Simulation summary

W3Si4 [I4/mmm], (112) surface by r2SCAN+rVV10 => E_surf 2.93 J m⁻²
Ca2In2O5 (calcium indium oxide) [Ima2, orthorhombic] by DFT-r2SCAN => mass per unit volume 5.08 g/cm3, formation energy ΔE_cp relative to the most competing phases 101 meV per atom, atomization energy per atom 4.95 eV atom⁻¹